Simulation summary

* amorphous In-Ga oxide (In:Ga = 2:1), In atom (bonded to 6 O; 3.81 Å from the defect) at an O vacancy (charge 0; the missing O was bonded to 2 In and 1 Ga; nearest metals Ga at 1.6 Å, In at 1.9 Å, In at 2.6 Å, Ga at 3.1 Å and In at 3.6 Å): r²SCAN (remark: not checked against measurements; a learned potential made the glass; with the core hole its sign may differ) initial-state In 1s core-level binding energy shift relative to the In average in the defect-free film 0.32 eV, In 1s binding energy shift in the initial-state approximation, relative to the same atom without the defect 0.06 eV
* inward Cl diffusion at Mo(111), 1.9 Cl atoms/nm², from its most stable site on the surface to that 2.15 to 4.3 Å deep: BEEF-vdW on rescaled rev-vdW-DF2 geometries (remark: not checked against measurements; the saddle leads to a state with a displaced host atom) overall electronic energy barrier (w/o ZPVE) 8.69 eV
* diamond-cubic Ge (Fd-3m), C on Ge's site next to N on Ge's site, net spin 0 μB at charge -1 and 1 μB at charge -2, in a metastable form at charge -1: r²SCAN (remark: it has rearranged away from the named sites; one charge is never the lowest (negative U); depends on the cell's size; such values missed their lab check) PL band width W(0 K) for electron capture by the -1 state 0.05 eV, spectral width of the emission at T = 0 K (h⁺ capture, initial q = -2) 0.03 eV
* CuAl2 (I4/mcm), randomly placed In atoms on Al sites, 6.2 per 100 lattice sites, or 9% of the Al sites: PBEsol density ρ 4.95 g/cm^3, (V − V_perfect)/V_perfect at equal number of lattice sites (uncertainty ≥ 0.5 pp) 3.4 %
* HF attack on the Si–H bond of Si(OH)3-H in aqueous solution, with H3O⁺ present, 3 further explicit waters, etchant at 1 mol/L, its parts already together, associative path: B3LYP-D4/C-PCM (remark: this method missed its lab check) increase in Gibbs energy at 25 °C across the pair of points setting the barrier in ωB97M-V 83.7 kJ/mol
* Nb (Im-3m, no. 229), Ga_Nb at the 1/2⟨111⟩ edge dislocation, Burgers vector 1/2⟨111⟩, line along ⟨112⟩, glide plane (110), one defect per 8.0 Å of line: r2SCAN on PBEsol geometries (remark: this method missed its lab check in other metals) dislocation binding energy Eb (Eb > 0 means attraction) 0.43 eV
* As vacancy near the interface of Al0.25Ga0.75As strained in-plane to the GaAs(001) lattice, 0.7 Å into the GaAs from interface 1, at a site bonded to 4 Ga: HISS (remark: one site in one model; a metastable level in HSE06; the same calculation in HSE06 missed its lab check) +3/+2 trap level above the GaAs valence band edge 0.26 eV, +2/+1 trap level above the GaAs valence band edge 0.06 eV, +1/0 trap level above the GaAs valence band edge 1.00 eV, 0/-1 trap level above the GaAs valence band edge 0.92 eV
* amorphous 1:3:6 indium-gallium-zinc oxide, Ga atom (bonded to 5 O; to 4 O without the defect; 2.46 Å from the defect) at interstitial H (charge -1; as a hydroxyl; nearest metals Ga at 2.5 Å, Zn at 2.7 Å, Ga at 2.8 Å, Zn at 2.9 Å and In at 2.9 Å): r²SCAN (remark: not checked against measurements; a learned potential made the glass; metals trap two of the electrons, and in HSE06 such forms are almost never as stable as charge +1; includes a lasting rearrangement of the glass; without the cell's charged background, about 0.2 eV higher per unit of positive charge; with the core hole its sign may differ) initial-state Ga 1s core-level binding energy shift relative to the Ga average in the defect-free film -0.30 eV, Ga 1s binding energy shift in the initial-state approximation, relative to the same atom without the defect -0.33 eV
* CHCHCHC adsorbed on CsCl-type RuSi(110), Ru/Si termination, Si precoverage 14.4 nm⁻², 0.97 nm² cell: optB88-vdW//rev-vdW-DF2 (remark: the same calculation in rev-vdW-DF2 missed its lab check on clean surfaces; the surface itself rearranges) formation energy relative to CH4(g) and H2(g) 4.43 eV, change in E_ads with respect to the pristine surface (positive = less strongly bound) -0.68 eV
* substitutional Mn at a lattice site 2.3 Å below the stepped Ru(10-15) surface: rev-vdW-DF2 vertical offset of Mn above the highest atoms of the clean substrate -2.30 Å, off-centre displacement of the manganese atom 0.02 Å, nearest Mn–Ru separation 2.47 Å, atoms-in-molecules (AIM) charge of manganese 0.51 e, maximum host-atom displacement 0.08 Å
* boundary diffusion of B in fcc Cu along the Σ11 (113)[1-10] symmetric tilt boundary: PBEsol (remark: the same calculation in r2SCAN missed its lab check) [1-10] diffusion activation energy, migration plus any defect formation 1.75 eV, [33-2] diffusion activation energy, migration plus any defect formation 1.75 eV, activation energy in the easiest direction minus the bulk value 0.77 eV, difference between grain-boundary and bulk activation energies plus segregation energy (lowest-barrier direction) -0.46 eV
* amorphous SiO2 with 4.1 Si-CH3 per nm², surface Si atom (bonded to 3 O, and to O of the adsorbate; 1.5 Å below the adsorbate-free surface's top heavy atom) beside reacted NO (turned into CH3NO (with CH3 from the slab, on Si)), coverage 0.69 per nm²: PBEsol ΔSCF on r2SCAN+rVV10 geometries (remark: its lab check passed, but had no case like this; one small patch, and a learned potential made the glass; other products may be lower) EB(Si 2p3/2) (adsorbate-free surface E_vac = 0, calibrated to one experimental line) 107.92 eV, XPS chemical shift of Si 2p3/2 from the substrate component 0.08 eV
* CH2CHCCCHCHC adsorbed on the Ir(100) surface: rev-vdW-DF2 shortest adsorbate-to-substrate C–Ir bond distance 1.90 Å, max. C-C bond length (adsorbate) 1.49 Å
* an extra Br atom in amorphous W2N, mean over cells, most stable site half filled in equilibrium with ideal Br2 gas: PBEsol on rescaled r2SCAN geometries (remark: not checked against measurements; the glass itself settled at a site, which makes this unsure; a most stable site has a host atom moved to another place, and a lower one may have been missed; a site's energy may be too low, if the glass itself settled; a learned potential made the glass) log10 of the gas pressure in bar at 25 °C 32.8, log10 of the gas pressure in bar at 100 °C 28.1, log10 of the gas pressure in bar at 400 °C 19.7
* extra hydrogen atom in an interstitial position near the boundary between HfO2 (amorphous) and MoS2 (monolayer), 0.5 Å into the amorphous HfO2 from interface 2, bonded to 1 O at charge +1, bonded to 1 Hf at charge -1, Fermi level at the VBM of monolayer MoS2, against H2 molecules: HISS (remark: one site in one model; not checked against measurements) E_form(q = +1) -2.99 eV, E_form(q = -1) 3.68 eV
* H migration toward the Al-terminated (100) face of NiAl from below, 1.5 H atoms/nm², from its most stable site up to 2.15 Å deep to that on the surface, no tunneling: rev-vdW-DF2 + harmonic transition-state theory (remark: not checked against measurements) log₁₀ rate constant (s⁻¹) at 200 °C 12.1, log₁₀ rate constant (s⁻¹) at 300 °C 12.3, log₁₀ rate constant (s⁻¹) at 400 °C 12.4